DFT results

[r²SCAN] bismuth antimonide (BiSb₃) (No. 11): cell volume per atom = 33.2 Å³ per atom
[r²SCAN+rVV10] HgCdAsBr (P2/m): cell volume per atom = 29.3 Å³ per atom
[r²SCAN] scandium rhenium carbide (Sc₃ReC₄) (No. 71): cell volume per atom = 11.6 Å³ per atom
[r²SCAN] AsCs₃Te₃ (No. 198): cell volume per atom = 51.4 Å³ per atom